Simulation summary

We ran r2SCAN meta-GGA on a Cd dopant on an In site (site 1 of 5) in Al2In5Sb7 (space group Cm) (1 in 15) and found that its ΔE_sub is 0.61 eV. We ran vdW-DF-C09 on a (1 1 0) slab of F6KMnRb (space group F-43m) (11.8 Å film) and found that its calculated band gap E_g is 2.12 eV. We ran GAM on a (10-10) slab of CdMgSe3Zn (space group P63mc) (7.2 Å film) (remark: doubtful: it includes the strain energy of another functional's geometry) and found that its surface energy per unit area is 0.27 J m-2. When ordered AlAs0.8Sb0.2 (space group Imm2) is calculated with r2SCAN meta-GGA, the Debye temperature derived from elastic moduli is 379.4 K. We ran r2SCAN meta-GGA on Ag4CuLa8Mg2Zn (space group P2/m) (remark: doubtful: the cell and its end members may not have kept one structure) and found that its energy of mixing ΔE_mix (reference states: MgLa4Ag2Zn and MgLa4Ag2Cu, both in space group R-3m) is -2.071 meV/atom. When a Bi dopant on a W site in triclinic CuO4W (1 in 4) is calculated with HSE06 hybrid DFT (remark: not the ground state), the ΔE_sub is 8.20 eV. When Mn substituting for Ir (next to 6 Gd and 3 In) in GdIrIn (space group P31m) (1 in 9) is calculated with GGA-PBEsol, the average DOS within approximately ±0.4 eV of the Fermi level is 0.792 states/eV per atom, the degree of spin polarisation around E_F is -12.32 %, the total magnetic moment per cell is 66.81 μB and the maximum local spin moment is 6.981 μB. We ran r2SCAN meta-GGA on a B dopant on an Al site (site 2 of 4) in Al4As6GaIn (space group Pm) (1 in 16) and found that its ΔE_sub is 2.28 eV.